Simulation summary

Pb2HgSnTe2Se2 (No. 10); r²SCAN-L (remark: doubtful: it includes the strain energy of another functional's geometry); energy of mixing from Pb2HgSnTe4 and Pb2HgSnSe4 in the P2/m structure 7.843 meV/atom